Simulation summary

At the TASK on r2SCAN geometries level, R3m InGaZnO<sub>4</sub> with W substituted for 4% of the In atoms (4.9×10²⁰ cm⁻³) (crystal with Ga and Zn in separate layers, periodic array of neutral dopants, at the undoped r2SCAN lattice, site symmetry 3m, no spin-orbit coupling) (remark: not checked against measurements; dopant states pin the Fermi level, so the carrier count is an estimate) shows a Fermi level above the conduction band edge of 0.391 eV.